First-principles data

Calculations on CaGaGe (space group P63/mmc) (r2SCAN structure) with r2SCAN + Boltzmann transport with a constant mean free path (remark: this method missed its lab check; the mean Hall coefficient's sign depends on the scattering that is assumed; the bands' parts of the mean Hall coefficient nearly cancel, so unequal scattering could change even its sign; so anisotropic that a polycrystal's value can lie far from the mean) yield an ordinary Hall coefficient R_0 at 295 K in a weak field parallel to a (negative for electron-like carriers) of -14.3 ×10⁻¹⁰ m³/C, an ordinary part of the weak-field Hall coefficient at 295 K for H//c (R_H < 0 if electron-like) of 19.4 ×10⁻¹⁰ m³/C and an orientationally averaged weak-field ordinary Hall coefficient at 295 K of -3.05 ×10⁻¹⁰ m³/C.
With HSE06 on r2SCAN geometries, we obtain for a Ga atom (bonded to 4 O at 1.80 to 1.88 Å) in amorphous InGaZnO_x (In/Ga/Zn molar ratio 1/3/2) (defect-free, quenched sample 1) (remark: such values missed their lab check; a learned potential made the glass) a ⁷¹Ga NMR quadrupolar coupling parameter C_Q of 23.8 MHz.
With DFT-LDA, we obtain for Pca2₁ Hf0.5Zr0.5O2 with 12.5% Ce on the cation sites ((111) film at 0% biaxial strain, one quasi-random Hf14Zr14Ce4O64 cell, single domain, axis 1 the long one and 3 along the polarization as counted from fluorite) (remark: not checked against measurements) an effective d33 of a film clamped by its substrate, along the film normal of -1.77 pm/V.
Calculations on Ti on Si's site in 4H-SiC (space group P63mc) (4H polytype, charge -1, spin 1/2, on the quasi-cubic site of Si, about C1 symmetry, nucleus: Si with 4 C at 1.84 to 1.90 Å, 3.18 Å from the atom with the most spin, the higher in isotropic coupling's size of 2 such) with hybrid DFT (HSE06) (remark: not fully relaxed; sensitive to the k-mesh) yield a Voronoi spin population of the atom of 0.014 electrons, an atomic s spin population ρ_s (PAW sphere) of 0.004 electrons, a l = 1 component of the spin population in the atom's PAW sphere of 0.004 electrons and a d-projected spin magnetization within the atom's PAW sphere of 0.001 electrons.